Calculations on NiPdPtAl (Pmmm) with r2SCAN meta-GGA yield a log moment slope with log volume of 0.85 and a hydrostatic bulk modulus of 206 GPa.
With r2SCAN meta-GGA, we obtain for Fe3Pd2 (P4/mmm) a log moment slope with log volume of 0.37 and a hydrostatic bulk modulus of 176 GPa.
Calculations on Ca3MnN4 (Pmn21) with r2SCAN meta-GGA yield a log moment slope with log volume of 0.54 and a hydrostatic bulk modulus of 90.5 GPa.
Calculations on inverse Heusler Fe2CoSi (F-43m) with r2SCAN meta-GGA yield a log moment slope with log volume of 1.30 and a hydrostatic bulk modulus of 215 GPa.